DFT results

DFT (PBEsol) predicts that LiLaSe2 (R-3m) has a lowest optical phonon at the zone centre (negative if imaginary) of 122.2 cm⁻¹.

HSE06 hybrid DFT gives As₂CdMgP₂Sn₂ (P1) (+3% uniaxial strain along [100], other dimensions held) a lowest optical phonon at the zone centre (negative if imaginary) of 65.19 cm⁻¹.

DFT (PBEsol) predicts that AcRhH6 (R-3m) (-1% biaxial strain in the (0001) plane) has a lowest optical phonon at the zone centre (negative if imaginary) of 88.35 cm⁻¹.

DFT (PBEsol) gives Mg2GaBiO6 (R3) (-4.5% biaxial strain in the (10-10) plane) a lowest optical phonon at the zone centre (negative if imaginary) of 175.4 cm⁻¹, a mean electronic relative permittivity of 5.087 and a long-wavelength refractive index (mean over directions) of 2.255.

r2SCAN meta-GGA predicts that PdIn (Pm-3m) (+1.6% uniaxial strain along [110], other dimensions held) has a lowest optical phonon at the zone centre (negative if imaginary) of 126.2 cm⁻¹.

r2SCAN meta-GGA predicts that TlCdRhBr6 (P312) has a lowest optical phonon at the zone centre (negative if imaginary) of 21.72 cm⁻¹.

DFT (PBEsol) gives GeNi (P4/nmm) (on the lattice of NiSi) a lowest optical phonon at the zone centre (negative if imaginary) of 157.7 cm⁻¹.

PET-OMat-S (machine-learned potential) gives BiRb₂S₄Y (P2/m) (at 4 GPa) a lowest optical phonon at the zone centre (negative if imaginary) of 57.23 cm⁻¹.

DFT (PBEsol) predicts that MgNa₂Se₄Sn (I4̄) (at 2 GPa) has a lowest optical phonon at the zone centre (negative if imaginary) of 51.81 cm⁻¹, a mean electronic relative permittivity of 5.782, a long-wavelength refractive index (mean over directions) of 2.405 and a birefringence (extraordinary less ordinary index) of -0.055.

DFT (PBEsol) gives Ba₂O₇Sb₂ (Imma) (on the lattice of Sr2Sb2O7) a lowest optical phonon at the zone centre (negative if imaginary) of 46.83 cm⁻¹.

BEEF-vdW gives InNbO₄ (F4̄3m) (on the lattice of YNbO4) a lowest optical phonon at the zone centre (negative if imaginary) of 125.1 cm⁻¹.

DFT (PBEsol) predicts that Pt2Mo-type VNi2 (Immm) (+2% uniaxial strain along [001]) has a lowest optical phonon at the zone centre (negative if imaginary) of 195.5 cm⁻¹.

r2SCAN meta-GGA predicts that Cd₄S₅Sn (I4/mmm) has a lowest optical phonon at the zone centre (negative if imaginary) of 41.57 cm⁻¹.

PET-MAD-S 1.6 (machine-learned potential) gives B₂NiPt (I4̄m2) (at 4.5 GPa) a lowest optical phonon at the zone centre (negative if imaginary) of 168.8 cm⁻¹.

r2SCAN meta-GGA predicts that FeTa₅ (P4/mmm) (+2.4% biaxial strain in the (100) plane) has a lowest optical phonon at the zone centre (negative if imaginary) of 62.10 cm⁻¹.

DFT (PBEsol) gives AsCuGa₂S₂ (I4̄m2) a lowest optical phonon at the zone centre (negative if imaginary) of 69.15 cm⁻¹, a mean lattice thermal conductivity at 300 K of 12.73 W/(m K), a lattice thermal conductivity across the c axis at 300 K of 14.32 W/(m K) and a mean lattice thermal conductivity at 300 K with a single isotope of each element of 12.86 W/(m K).